DFT results

AgVF5 [C2/c] / r2SCAN+U / V/N: 14.7 Å^3/atom
CoNi$_{4}$GeO$_{8}$ [F$\bar{4}$3m, No. 216] / r2SCAN+U / calculated band gap: 0.40 eV
ZrNiZnO$_{5}$ [P4/nmm, No. 129] / r2SCAN+U / ρ$_{calc}$: 4.51 g/cm^3 / energy relative to the most stable decomposition products: 390 meV/atom
CuSrS$_{2}$O$_{6}$ [P2$_{1}$, No. 4] / DFT (r2SCAN) / V/N: 13.6 Å^3/atom
Nb3C [Pnma] / DFT (r2SCAN) / heat of formation: -0.18 eV/atom
Pt$_{5}$Ni$_{3}$Co$_{8}$ [P4/mmm, No. 123] / DFT (r2SCAN) / V/N: 12.4 Å^3/atom
Al2MoO5 [Pnnm] / DFT (r2SCAN) / magnetic moment per atom: 0.00 Bohr magnetons per atom
YGaO2 [P-3m1] / DFT (r2SCAN) / magnetic moment per atom: 0.00 Bohr magnetons per atom
Ni$_{3}$WP$_{5}$ [P2$_{1}$/m, No. 11] / PET-MAD, harmonic, on a structure that the potential relaxed and DFT didn't / minimum optical mode frequency at Γ from a machine-learning force field (MLFF, imaginary modes negative): 25 cm⁻¹ / MLIP highest zone-center phonon frequency without the non-analytical correction: 439 cm⁻¹ / lowest vibrational wavenumber among modes that double the unit cell (machine-learned force field, negative when imaginary): 11 cm⁻¹ / largest imaginary phonon frequency from a machine-learning potential (given as negative, 0 if none): 0 cm⁻¹ / maximum phonon frequency (machine-learning potential): 440 cm⁻¹ / average phonon frequency from a machine-learning interatomic potential: 257 cm⁻¹
Fe$_{2}$Li$_{3}$O$_{5}$ [Cm, No. 8] / r2SCAN+U / heat of formation: -1.89 eV/atom
Bi4Te5 [P-3m1] / HSE06+D3 / magnetic moment per atom: 0.00 Bohr magnetons per atom
Li7O3 [P4/nmm] / DFT (r2SCAN) / calculated band gap: 0.00 eV
WAg$_{2}$Rb$_{8}$S$_{8}$ [C2, No. 5], (100) slab / DFT (r2SCAN) / surface energy γ: 0.35 J/m^2
HgLi$_{4}$S$_{3}$ [Cc, No. 9] / HSEsol / V/N: 19.0 Å^3/atom
Sn$_{7}$InV$_{14}$Nb$_{10}$H$_{2}$ [Cmmm, No. 65], (010) slab / DFT (r2SCAN) / surface energy γ: 1.90 J/m^2
ordered Zn$_{3}$Sb$_{0.5}$As$_{1.5}$ [Ia$\bar{3}$, No. 206] / HSE06+D3 / bulk modulus calculated with the HSE06 hybrid functional: 64 GPa / elastic shear modulus μ at the HSE06 level: 32 GPa / modulus of elasticity (HSE06): 82 GPa / Pugh's ratio B/G: 2.01 / minimum single-crystal shear modulus G$_{min}$: 22.5 GPa
Y$_{2}$TiO$_{7}$ [Immm, No. 71] / r2SCAN+rVV10 / V/N: 12.4 Å^3/atom
Al$_{3}$ZnO$_{5}$ [P$\bar{1}$, No. 2] / DFT (r2SCAN) / heat of formation: -2.88 eV/atom
TbMo6S8 [R-3] / DFT (r2SCAN) (remark: 4f moments left out) / magnetic moment per atom: 0.00 Bohr magnetons per atom
RuLu$_{2}$O$_{5}$ [Cm, No. 8] / DFT (r2SCAN) (remark: the magnetic order is undecided) / magnetic moment per atom: 0.01 Bohr magnetons per atom
RuMn$_{3}$TiP$_{4}$ [P2$_{1}$/m, No. 11] / r2SCAN+rVV10 / ρ$_{calc}$: 5.82 g/cm^3 / energy relative to the most stable decomposition products: 83 meV/atom / cohesive energy (E$_{coh}$): 4.73 eV/atom / electronic density of states at the Fermi level N(E$_{F}$): 0.38 per eV per atom
Fe$_{3}$S$_{2}$I$_{5}$ [I$\bar{4}$, No. 82] / r2SCAN+U+rVV10 / E(trial's own order) − E(lowest order found, collinear or not): 0.0 meV per magnetic atom / non-collinear energy gain ΔE at fixed cell and atomic positions: 0.0 meV per magnetic atom / stabilisation energy of non-collinear magnetic order with respect to the lowest-energy collinear order: 0.0 meV per magnetic atom / noncoplanar energy gain ΔE vs. the lowest collinear or coplanar spin arrangement: 0.0 meV per magnetic atom / E$_{FM}$ − E$_{min}$ (minimum over collinear and non-collinear orders): 181 meV per magnetic atom / magnetisation μ₀M with spins free to rotate: 0.00 T
Fe$_{3}$Li$_{2}$O$_{5}$ [C2/m, No. 12] / r2SCAN+U / ρ$_{calc}$: 4.73 g/cm^3 / energy relative to the most stable decomposition products: 22 meV/atom
Ag3CuF6 [P21/c] / DFT (r2SCAN) / compression modulus: 77 GPa